DFT results

A (110) slab of tungsten digermanide (WGe2) (I4/mmm, No. 139) (11.7-Å-thick slab) was studied in DFT-LDA (remark: doubtful: it includes the strain energy of another functional's geometry), where its γ_surf equals 2.03 J/m^2.
Na2Li4MnCl8 (I4/mmm) was studied in r²SCAN+rVV10, where its average volume per atom equals 19.6 A^3/atom.
Within DFT (PBEsol), SnSiO4(100) surface (I-4, No. 82) (13.1-Å-thick slab) is found to have an average nearest-neighbor distance of 1.697 Å, a z_max − z_min of the slab's atomic positions of 11.52 Å and a minimum atomic pair distance r_min of 1.619 Å.
NiCuSe2S2 (P2/m, No. 10) was studied in DFT (PBEsol), where its minimum atomic pair distance r_min equals 2.093 Å.